Simulation summary

Rh2O3(II)-type In₂O₃, +0.5% biaxial strain in the (001) plane by DFT-LDA => conduction-band effective mass 0.13 m0; vs experiment: unstrained In2O3 (cubic, Ia-3): electron mass 0.3 m_e